Formula & Case & Method & Remark & Quadrupole coupling C_Q of ¹⁷O [MHz] & Field-gradient asymmetry η \\
\hline
InGaZnO₄ (amorphous) & O atom (bonded to 1 In, 1 Ga and 1 Zn; 3.92 Å from the defect) at interstitial H (charge -1; as H on metal; nearest metals Ga at 1.6 Å, Zn at 2.9 Å, Ga at 3.2 Å, In at 3.2 Å and Ga at 3.3 Å) & r²SCAN & such values missed their lab check; a learned potential made the glass; usually not the lowest form at this charge & 5.10 & 0.38 \\